{"compound": "AgSbS2", "space_group": "R3", "experimental value": "AgSbS2 (phase not stated): formation enthalpy -103 kJ/mol (298 K, EMF)", "method": "r2SCAN+rVV10", "formation energy [eV/atom]": -0.2}